When Zr2CB [P4/mmm] is calculated with DFT (r2SCAN), the elastic Debye temperature θ_D is 617.3 K.
We ran PBE+D3(BJ) on monoclinic tantalum ditelluride [No. 12] (-4.5% axial strain along [100] at fixed cross-section) (remark: doubtful) and found that its energy relative to the unstrained structure is 15.09 meV/atom.